DFT results

Calculations on PdZn₂In (space group P6₃/mmc) with r²SCAN yield an electrons per atom (filled shells, Pd 4d) of 9.4, a band centre from the Fermi level (filled shells, Pd 4d) of -3.64 eV, an electrons per atom (filled shells, Zn 3d) of 10, a band centre from the Fermi level (filled shells, Zn 3d) of -7.55 eV, an electrons per atom (filled shells, In 5s) of 1.4 and a band centre from the Fermi level (filled shells, In 5s) of -5.98 eV.
With r²SCAN, we obtain for Ti₄Ta₂Au₃C₃ (space group C2/c) an electrons per atom (filled shells, C 2p) of 3.4 and a band centre from the Fermi level (filled shells, C 2p) of -4.01 eV.
Calculations on Zr₄Rh₇Si₆ (space group Im3̄m) with r²SCAN yield an electrons per atom (filled shells, Zr 4d) of 3.0, a band centre from the Fermi level (filled shells, Zr 4d) of -3.35 eV, an electrons per atom (filled shells, Rh 4d) of 8.3, a band centre from the Fermi level (filled shells, Rh 4d) of -3.73 eV, an electrons per atom (filled shells, Si 3p) of 2.9 and a band centre from the Fermi level (filled shells, Si 3p) of -4.20 eV.
With r²SCAN, we obtain for Co3NiB4 (space group Pm) an electrons per atom (filled shells, Co 3d) of 7.8, a band centre from the Fermi level (filled shells, Co 3d) of -2.59 eV, an electrons per atom (filled shells, Ni 3d) of 8.7, a band centre from the Fermi level (filled shells, Ni 3d) of -3.14 eV, an electrons per atom (filled shells, B 2p) of 2.7 and a band centre from the Fermi level (filled shells, B 2p) of -6.09 eV.
With r2SCAN+U+rVV10, we obtain for RbCoMnCl₆ (space group P1) an electrons per atom (filled shells, Rb 4p) of 6.0, a band centre from the valence band top (filled shells, Rb 4p) of -9.09 eV, an electrons per atom (filled shells, Co 3d) of 7.2, a band centre from the valence band top (filled shells, Co 3d) of -2.99 eV, an electrons per atom (filled shells, Mn 3d) of 5.0 and a band centre from the valence band top (filled shells, Mn 3d) of -3.76 eV.
Calculations on La₂Rh₅Ga₂Sn (space group P4/mbm) with r²SCAN yield an electrons per atom (filled shells, Ga 4s) of 1.1, a band centre from the Fermi level (filled shells, Ga 4s) of -7.31 eV, an electrons per atom (filled shells, Ga 4p) of 2.0, a band centre from the Fermi level (filled shells, Ga 4p) of -3.33 eV, an electrons per atom (filled shells, Sn 5s) of 1.3 and a band centre from the Fermi level (filled shells, Sn 5s) of -7.95 eV.
Calculations on V₃Au (space group Cmmm) with r²SCAN yield an electrons per atom (filled shells, V 3d) of 3.9, a band centre from the Fermi level (filled shells, V 3d) of -1.56 eV, an electrons per atom (filled shells, Au 5d) of 9.6 and a band centre from the Fermi level (filled shells, Au 5d) of -5.37 eV.
With r²SCAN, we obtain for La₂MnAlS₆ (space group P2₁/c) an electrons per atom (filled shells, La 5d) of 1.7, an electrons per atom (filled shells, La 4f) of 0.2, a band centre from the valence band top (filled shells, La 4f) of -1.56 eV, an electrons per atom (filled shells, Mn 3d) of 5.3, a band centre from the valence band top (filled shells, Mn 3d) of -3.05 eV and an electrons per atom (filled shells, Al 3p) of 1.7.
Calculations on Hf2MoPt (space group Fm-3m) with r²SCAN yield an electrons per atom (filled shells, Hf 5d) of 2.9, a band centre from the Fermi level (filled shells, Hf 5d) of -2.69 eV, an electrons per atom (filled shells, Mo 4d) of 5.6, a band centre from the Fermi level (filled shells, Mo 4d) of -1.66 eV, an electrons per atom (filled shells, Pt 5d) of 8.7 and a band centre from the Fermi level (filled shells, Pt 5d) of -4.58 eV.
With r²SCAN, we obtain for ScZnAlSn (space group Pmmm) an electrons per atom (filled shells, Sn 5s) of 1.4, a band centre from the Fermi level (filled shells, Sn 5s) of -8.24 eV, an electrons per atom (filled shells, Sn 5p) of 3.1 and a band centre from the Fermi level (filled shells, Sn 5p) of -3.80 eV.
Calculations on KPH₄ (space group Cmcm) with r²SCAN yield an electrons per atom (filled shells, K 3p) of 6.0, a band centre from the valence band top (filled shells, K 3p) of -14.45 eV, an electrons per atom (filled shells, P 3p) of 4.1, a band centre from the valence band top (filled shells, P 3p) of -2.50 eV, an electrons per atom (filled shells, H 1s) of 1.0 and a band centre from the valence band top (filled shells, H 1s) of -6.92 eV.
With r²SCAN, we obtain for Na₃Li₃HgCl₈ (space group R3̄m) an electrons per atom (filled shells, Hg 5d) of 10, a band centre from the valence band top (filled shells, Hg 5d) of -5.15 eV, an electrons per atom (filled shells, Cl 3p) of 5.7 and a band centre from the valence band top (filled shells, Cl 3p) of -1.66 eV.
With r²SCAN, we obtain for HfTiCo₂Ir₂Ga₂ (space group P4̄m2) an electrons per atom (filled shells, Hf 5d) of 3.1, a band centre from the Fermi level (filled shells, Hf 5d) of -3.36 eV, an electrons per atom (filled shells, Ti 3d) of 2.9, a band centre from the Fermi level (filled shells, Ti 3d) of -2.63 eV, an electrons per atom (filled shells, Co 3d) of 7.8 and a band centre from the Fermi level (filled shells, Co 3d) of -2.24 eV.
Calculations on CsMg4Pb2 (space group R-3m) with r²SCAN yield an electrons per atom (filled shells, Cs 5p) of 6.0, a band centre from the Fermi level (filled shells, Cs 5p) of -10.16 eV, an electrons per atom (filled shells, Pb 6s) of 1.8, a band centre from the Fermi level (filled shells, Pb 6s) of -8.80 eV, an electrons per atom (filled shells, Pb 6p) of 4.1 and a band centre from the Fermi level (filled shells, Pb 6p) of -2.09 eV.
Calculations on Sc3CoB7 (space group Cmcm) with r²SCAN yield an electrons per atom (filled shells, Sc 3d) of 1.9, a band centre from the Fermi level (filled shells, Sc 3d) of -2.87 eV, an electrons per atom (filled shells, Co 3d) of 7.7, a band centre from the Fermi level (filled shells, Co 3d) of -2.85 eV, an electrons per atom (filled shells, B 2p) of 2.6 and a band centre from the Fermi level (filled shells, B 2p) of -4.53 eV.
With r²SCAN, we obtain for Sc₃NbPd₁₂ (space group P4/mmm) an electrons per atom (filled shells, Sc 3d) of 1.7, a band centre from the Fermi level (filled shells, Sc 3d) of -2.62 eV, an electrons per atom (filled shells, Nb 4d) of 4.0, a band centre from the Fermi level (filled shells, Nb 4d) of -3.30 eV, an electrons per atom (filled shells, Pd 4d) of 9.3 and a band centre from the Fermi level (filled shells, Pd 4d) of -2.97 eV.
With r2SCAN+rVV10, we obtain for C₁₄H₂₀CoN₈O₈ (space group P1̄) an electrons per atom (filled shells, Co 3d) of 7.2, a band centre from the valence band top (filled shells, Co 3d) of -1.76 eV, an electrons per atom (filled shells, C 2p) of 2.4, a band centre from the valence band top (filled shells, C 2p) of -6.88 eV, an electrons per atom (filled shells, O 2p) of 4.9 and a band centre from the valence band top (filled shells, O 2p) of -5.38 eV.
Calculations on SrGaSn (space group P3m1) with r²SCAN yield an electrons per atom (filled shells, Sn 5p) of 3.2 and a band centre from the Fermi level (filled shells, Sn 5p) of -2.66 eV.
With r²SCAN, we obtain for TlAg₄F₇ (space group P1̄) an electrons per atom (filled shells, F 2p) of 5.7 and a band centre from the valence band top (filled shells, F 2p) of -3.92 eV.
Calculations on Hf3Cu4Ge2 (space group P-62m) with r²SCAN yield an electrons per atom (filled shells, Hf 5d) of 3.2, a band centre from the Fermi level (filled shells, Hf 5d) of -2.75 eV, an electrons per atom (filled shells, Cu 3d) of 9.7, a band centre from the Fermi level (filled shells, Cu 3d) of -3.53 eV, an electrons per atom (filled shells, Ge 4s) of 1.3 and a band centre from the Fermi level (filled shells, Ge 4s) of -9.77 eV.
With r²SCAN, we obtain for La₂Pd₆Si (space group P3̄m1) an electrons per atom (filled shells, La 5d) of 2.0, a band centre from the Fermi level (filled shells, La 5d) of -3.05 eV, an electrons per atom (filled shells, La 4f) of 0.2, a band centre from the Fermi level (filled shells, La 4f) of -2.63 eV, an electrons per atom (filled shells, Pd 4d) of 9.3 and a band centre from the Fermi level (filled shells, Pd 4d) of -3.32 eV.
With r²SCAN, we obtain for FeRhIrZn (space group F4̄3m) an electrons per atom (filled shells, Fe 3d) of 6.4, a band centre from the Fermi level (filled shells, Fe 3d) of -3.54 eV, an electrons per atom (filled shells, Rh 4d) of 8.5, a band centre from the Fermi level (filled shells, Rh 4d) of -2.48 eV, an electrons per atom (filled shells, Ir 5d) of 8.3 and a band centre from the Fermi level (filled shells, Ir 5d) of -2.63 eV.
With r²SCAN, we obtain for Ag₆In₃Ga₂ (space group P1̄) an electrons per atom (filled shells, Ag 4d) of 9.8, a band centre from the Fermi level (filled shells, Ag 4d) of -5.23 eV, an electrons per atom (filled shells, In 5s) of 1.3, a band centre from the Fermi level (filled shells, In 5s) of -5.40 eV, an electrons per atom (filled shells, In 5p) of 2.1 and a band centre from the Fermi level (filled shells, In 5p) of -3.38 eV.
Calculations on BaAgPuO₅ (space group C2/c) with r2SCAN+U yield an electrons per atom (filled shells, Ag 4d) of 9.7, a band centre from the valence band top (filled shells, Ag 4d) of -2.00 eV, an electrons per atom (filled shells, Ba 5p) of 5.9, a band centre from the valence band top (filled shells, Ba 5p) of -10.97 eV, an electrons per atom (filled shells, Pu 6d) of 1.7 and a band centre from the valence band top (filled shells, Pu 6d) of -3.90 eV.
Calculations on K2CaCeF8 (space group I-4m2) with r²SCAN yield an electrons per atom (filled shells, K 3p) of 6.0, a band centre from the valence band top (filled shells, K 3p) of -8.72 eV, an electrons per atom (filled shells, Ce 5d) of 1.1, a band centre from the valence band top (filled shells, Ce 5d) of -2.21 eV, an electrons per atom (filled shells, Ce 4f) of 0.8 and a band centre from the valence band top (filled shells, Ce 4f) of -1.11 eV.
Calculations on Ru₄Rh₄Pt (space group I4/mmm) with r²SCAN yield an electrons per atom (filled shells, Ru 4d) of 7.1, a band centre from the Fermi level (filled shells, Ru 4d) of -3.27 eV, an electrons per atom (filled shells, Rh 4d) of 8.2, a band centre from the Fermi level (filled shells, Rh 4d) of -3.11 eV, an electrons per atom (filled shells, Pt 5d) of 8.8 and a band centre from the Fermi level (filled shells, Pt 5d) of -3.93 eV.
Calculations on MoZnAl₂ (space group I4/mmm) with r²SCAN yield an electrons per atom (filled shells, Mo 4d) of 5.8, a band centre from the Fermi level (filled shells, Mo 4d) of -2.19 eV, an electrons per atom (filled shells, Zn 3d) of 9.9, a band centre from the Fermi level (filled shells, Zn 3d) of -7.64 eV, an electrons per atom (filled shells, Al 3p) of 2.4 and a band centre from the Fermi level (filled shells, Al 3p) of -3.95 eV.
Calculations on Y₃Pt₃InSn₂ (space group Amm2) with r²SCAN yield an electrons per atom (filled shells, Y 4d) of 2.1, a band centre from the Fermi level (filled shells, Y 4d) of -2.70 eV, an electrons per atom (filled shells, Pt 5d) of 9.0, a band centre from the Fermi level (filled shells, Pt 5d) of -3.59 eV, an electrons per atom (filled shells, In 5s) of 1.1 and a band centre from the Fermi level (filled shells, In 5s) of -6.08 eV.
With r²SCAN, we obtain for La₂CrN₄ (space group Pnma) an electrons per atom (filled shells, N 2p) of 3.9 and a band centre from the valence band top (filled shells, N 2p) of -2.22 eV.
Calculations on CaPt2Ga2 (space group P4/nmm) with r²SCAN yield an electrons per atom (filled shells, Pt 5d) of 9.1, a band centre from the Fermi level (filled shells, Pt 5d) of -3.74 eV, an electrons per atom (filled shells, Ga 4s) of 1.3, a band centre from the Fermi level (filled shells, Ga 4s) of -6.89 eV, an electrons per atom (filled shells, Ga 4p) of 2.3 and a band centre from the Fermi level (filled shells, Ga 4p) of -3.63 eV.
Calculations on La3As5O12 (space group I-43m) with r²SCAN yield an electrons per atom (filled shells, As 4p) of 1.7, a band centre from the valence band top (filled shells, As 4p) of -3.86 eV, an electrons per atom (filled shells, O 2p) of 4.8 and a band centre from the valence band top (filled shells, O 2p) of -3.12 eV.
Calculations on CuPd₂Te₂ (space group Ibam) with r²SCAN yield an electrons per atom (filled shells, Te 5p) of 4.2 and a band centre from the Fermi level (filled shells, Te 5p) of -4.11 eV.